Computed values

W(110)-(2×1) with 0.5 ML of O in threefold hollow sites, surface W atom (bonded to 2 O and 10 W, and to C of the adsorbate; 1.2 Å below the adsorbate-free surface's top heavy atom) beside reacted Mo(CO)6 (split into C5MoO5 (on O) and CO (on W)), adsorbed at an areal density of 0.88/nm²; r2SCAN+rVV10 (remark: other products may be lower); minimum bond distance r_min(W–O): 2.06 Å; longest W–O bond length: 2.08 Å; lower end of the W–W bond-length range: 2.65 Å; length of the longest tungsten–tungsten bond: 3.26 Å; interatomic distance of the W-C bond (substrate to adsorbate): 2.56 Å